At the r²SCAN+rVV10 level, GaEt3 adsorbed on Si(111), with one CH3 on each top Si atom (coverage 0.87 per nm², intact) shows a shortest nonbonded distance from adsorbate Ga to surface C of 3.19 Å.